{"formula": "oxygen vacancy (V_O) close to the interface between amorphous HfO2 and amorphous SiO2 (model 2)", "case": "5.4 Å into the amorphous HfO2 from interface 1, total charge 0, reaction: among the atoms of the O vacancy + H2, a step that breaks Hf-H, Hf-H, Hf-H and Hf-O and forms Hf-H, Hf-H, Hf-O, Hf-H and Hf-O", "xc": "HISS", "remark": "one path at one site in one model; a more direct path may be much lower; not checked against measurements", "energy of the transition state relative to the neutral site alone and H2 in the gas [eV]": -0.49}